Within optB88-vdW//r²SCAN+rVV10, the reaction O-[C4H12NSi]* + MoO2Br2 → O-MoOBr2(O[C4H12NSi])* at a full inhibitor layer of bis(dimethylamino)dimethylsilane (bound by SiMe2(NMe2)2 + H* → SiC4H12N* + C2H7N; 2.1 per nm²), less one molecule per cell, on a-SiO₂ with an OH site density of 4.1 sites/nm² (surface cell area 1.45 nm²) (remark: not checked against measurements; an unconfirmed saddle; one patch of a glass that a learned potential made; the reference layer relaxed to a lower form; the slab has a lower form) is found to have a ΔE‡ relative to the separated reactants of 0.87 eV and an activation energy Ea referenced to the adsorbed state of 1.64 eV.